Simulation summary

Crystal & Space group & Case & Method & Surface energy per unit area [J m⁻²] \\
\hline
tetragonal PtLaGe3 & #107 & (100) facet, 6.7-Å-thick slab & SevenNet-l3i5 (machine-learned potential) & 0.66 \\